DFT results

Crystal; Symmetry; System; Theory; Result
BaSn₃O₄; P6̄2c; Ga interstitial (Gaᵢ); the study of a defect (r2SCAN, against HSE06's band edges); "defect formation energy at mid-gap under the most favorable growth conditions 2.68 eV; energy to form the interstitial from its elemental reservoir at a mid-gap Fermi level 1.61 eV"
Zr2ON2; C2/m; Sb on Zr's site; the study of a defect (r2SCAN, against HSE06's band edges); defect formation energy at mid-gap under the most favorable growth conditions 2.06 eV
AgIn₃Sb₂Te₂; P4̄m2; F interstitial (Fᵢ); the study of a defect (r2SCAN+rVV10, against HSE06's band edges); "defect formation energy at mid-gap under the most favorable growth conditions 0.83 eV; energy to form the interstitial from its elemental reservoir at a mid-gap Fermi level -2.81 eV"
tungsten trioxide (WO₃); Pbcm; N-for-O substitution (N_O); the study of a defect (r2SCAN, against HSE06's band edges); defect formation energy at mid-gap under the most favorable growth conditions 3.18 eV